First-principles data

A (010) slab of CdMgO4Zn2 (Amm2) (film thickness 12.0 Å) was studied in PBE+D4 (remark: doubtful: it includes the strain energy of another functional's geometry), where its specific surface energy equals 2.40 J m-2. Within rev-vdW-DF2, the (001) surface of FeB-type TiSi (Pnma) (5.0 Å film) (remark: doubtful: it includes the strain energy of another functional's geometry) is found to have a specific surface energy of 2.62 J m-2. Within r2SCAN, the (001) surface of V2B3 (Cmcm) (10.4 Å film) (remark: doubtful: it includes the strain energy of another functional's geometry) is found to have a specific surface energy of 3.69 J m-2. The (10-11) surface of trigonal Te (P3121) (8.4 Å film) was studied in r2SCAN (remark: doubtful: it includes the strain energy of another functional's geometry), where its specific surface energy equals 0.44 J m-2. A (001) slab of Al9Ir2 (P21/c) (film thickness 8.7 Å) was studied in PBE, where its specific surface energy equals 1.58 J m-2. Within SCAN, a (11-20) slab of AgCuGa2O4 (P-6m2) (film thickness 6.0 Å) (remark: doubtful: it includes the strain energy of another functional's geometry) is found to have a specific surface energy of 1.10 J m-2. Within PBEsol, a (001) slab of rock-salt tin arsenide (Fm-3m) (film thickness 8.6 Å) (remark: doubtful) is found to have a specific surface energy of 0.51 J m-2. Within PBEsol, a (110) slab of Al2NiRu (P4/mmm) (film thickness 4.2 Å) is found to have a specific surface energy of 2.31 J m-2. A (001) slab of Mg4O5Zn (Immm) (film thickness 14.8 Å) was studied in PBE (remark: doubtful: it includes the strain energy of another functional's geometry), where its specific surface energy equals 2.14 J m-2. Within LDA, a (11-20) slab of chromium phosphide (CrP) (P63/mmc) (film thickness 4.5 Å) (remark: doubtful) is found to have a specific surface energy of 2.43 J m-2. Within PBE, a (0001) slab of Ga3Ni2 (P-3m1) (film thickness 14.8 Å) is found to have a specific surface energy of 1.36 J m-2. The (11-20) surface of Al3NPAs (P3m1) (5.5 Å film) was studied in PBEsol, where its specific surface energy equals 0.66 J m-2.